{"compound": "SrCa2Cu9", "space_group": "C2/m", "system": "(100) surface, 8.4 Å film", "method": "optB88-vdW", "remark": "doubtful: the k-mesh, or the interpolation on it, may be too coarse", "density of states within about 0.2 eV of the Fermi level [states/eV per atom]": 0.384}
{"compound": "Rb2Li4SbBi", "space_group": "Pmm2", "system": "neutral Rb vacancy (site 2 of 2), 32-atom cell, from the pure elements", "method": "BEEF-vdW", "remark": "doubtful: it includes the strain energy of another functional's geometry", "defect formation energy [eV]": 1.5}
{"compound": "Sc4FeCo3", "space_group": "I4/mmm", "system": "(100) surface, 4.3 Å film", "method": "HISS", "remark": "doubtful", "work function [eV]": 3.2}
{"compound": "HfZrNb2Si2", "space_group": "I4mm, no. 107", "method": "r²SCAN", "density of states within about 0.4 eV of the Fermi level [states/eV per atom]": 0.464}